Al5Sb4P [Cmc21]; r2SCAN+rVV10; magnetization M 0.00 μ_B/atom
CaLa3Mg5 [P4/nmm]; r²SCAN (remark: the magnetic order is undecided); magnetization M 0.02 μ_B/atom
Li₄Rh₂B [I4/mmm, tetragonal]; r²SCAN; magnetization M 0.00 μ_B/atom
GeSb₂Se₅ [P2₁/c, monoclinic]; r2SCAN+rVV10; magnetization M 0.00 μ_B/atom
Sc₂Ga₃N₅ [P6₃/mmc, hexagonal]; r²SCAN; magnetization M 0.00 μ_B/atom
thallium bismuth selenide [P6₃/mmc, hexagonal]; r2SCAN+rVV10; magnetization M 0.00 μ_B/atom
WMo2N [R-3m]; r²SCAN; magnetization M 0.00 μ_B/atom
BaV₃Rh₅ [C2/m, monoclinic]; r²SCAN; magnetization M 0.00 μ_B/atom
MgV₂B₆ [P6₃/mmc, hexagonal]; GGA-PBEsol; magnetization M 0.00 μ_B/atom
Cs2PbCdSe4 [C2]; r²SCAN; magnetization M 0.00 μ_B/atom
BVO [P3₁21, trigonal]; r²SCAN; magnetization M 0.00 μ_B/atom
PtGaAlO5 [P-1]; r²SCAN; magnetization M 0.00 μ_B/atom
Ba₃Zn₂O₅ [Cmcm, orthorhombic]; r²SCAN; magnetization M 0.00 μ_B/atom
TiVCoRuAs₂ [P2₁/m, monoclinic]; r²SCAN; magnetization M 0.00 μ_B/atom
ZnPtCrO3 [P3m1]; r2SCAN+U (remark: the magnetic order is undecided); magnetization M 0.00 μ_B/atom
MgIn2Ga [R3m]; r²SCAN; magnetization M 0.00 μ_B/atom
La₂SiN₂S₂ [P2₁/c, monoclinic]; r2SCAN+rVV10; magnetization M 0.00 μ_B/atom
YCu₄In [F-43m, cubic]; r²SCAN; magnetization M 0.00 μ_B/atom
Ni₂ScO₃ [P2₁/m, monoclinic]; r2SCAN+U; magnetization M 0.00 μ_B/atom
Cs₈Cu₆MnF₃₀ [Fm-3m, cubic]; r2SCAN+U (remark: the magnetic order is undecided); magnetization M 0.07 μ_B/atom
AgVNO₅ [P-1, triclinic]; r2SCAN+U+rVV10; magnetization M 0.00 μ_B/atom
FeOsO4 [Pnc2]; r2SCAN+U; magnetization M 0.00 μ_B/atom
Y₂MgC₂ [I4/mmm, tetragonal]; r²SCAN (remark: the magnetic order is undecided); magnetization M 0.09 μ_B/atom
LaMnBi [P2₁/m, monoclinic]; r2SCAN+rVV10; magnetization M 0.00 μ_B/atom
Li₃BiO₄ [P4₂/mnm, tetragonal]; r²SCAN; magnetization M 0.00 μ_B/atom
magnesium arsenide [P4₂/nmc, tetragonal]; r²SCAN; magnetization M 0.00 μ_B/atom
ZnSnO [I4/mmm, tetragonal]; r2SCAN+rVV10; magnetization M 0.00 μ_B/atom
Au₂ZrTiO₅ [R-3m, rhombohedral]; r2SCAN+U; magnetization M 0.00 μ_B/atom
In2TeSe4 [I4/m]; r2SCAN+rVV10; magnetization M 0.00 μ_B/atom
Cr₂InSi [P-1, triclinic]; r²SCAN; magnetization M 0.00 μ_B/atom
Mn3Pd4Sn [Im-3m]; r²SCAN; magnetization M 0.00 μ_B/atom
Ag₂CuPO₄ [P2₁/c, monoclinic]; r2SCAN+rVV10; magnetization M 0.00 μ_B/atom